Computed values

Formula	Symmetry	System	Theory	Frequency at 50% cumulative lattice thermal conductivity [cm^-1]	Frequency at 90% cumulative lattice thermal conductivity [cm^-1]
Sr₄AsPBr₂	P2/m	at 300 K	r²SCAN+rVV10	51	121
Ca₃Ni₃PdO₈	R3̄m	at 300 K	r²SCAN+U	78	188
ErSeI	Pmmn	at 600 K	r²SCAN+rVV10	43	122
Ca₂NiCoSi₄O₁₂	C2	at 600 K	r²SCAN+U	92	399
K₂Ge(IO₃)₆	R3̄	at 300 K	DFT-r2SCAN	38	160
BaMg2V2O8	I41/acd	at 300 K	DFT-r2SCAN	54	233
Au₃SbS₃	R3c	at 300 K	DFT-r2SCAN	22	77
α-neodymium metaborate	-	at 600 K	DFT-r2SCAN	111	808
CeVO4	I41/amd	at 600 K	r²SCAN+U	63	174
orthorhombic terbium manganite	-	at 600 K	r²SCAN+U	69	400
orthorhombic perovskite yttrium orthoscandate	-	at 600 K	DFT-r2SCAN	72	364
HgCdSe2	P-4m2	at 300 K	r²SCAN+rVV10	39	99
pyrite-type manganese disulphide	-	at 300 K	DFT-r2SCAN	59	154
K₂PtSe₂	Immm	at 300 K	r²SCAN+rVV10	46	108
MnSbSe4	C2/m	at 600 K	r²SCAN+rVV10	48	98
YAu2(SO4)4	C2/m	at 300 K	DFT-r2SCAN	47	213
K4PtAs2	R-3m	at 300 K	r²SCAN+rVV10	28	69
BiZn₂ScO₆	R3	at 300 K	DFT-r2SCAN	46	163
caesium hexafluoroplatinate(IV) (Cs₂PtF₆)	P3̄m1	at 300 K	DFT-r2SCAN	38	73
Ba₃SeS₂	Immm	at 300 K	r²SCAN+rVV10	41	85
MnB4O7	Cmcm	at 300 K	r²SCAN+U	106	292
Ca2Fe2O5	Pnma	at 600 K	r²SCAN+U	60	324
ScNbNi₂Sn₂	R3m	at 300 K	DFT-r2SCAN	70	134
La2SiO5	P21/c	at 600 K	DFT-r2SCAN	50	195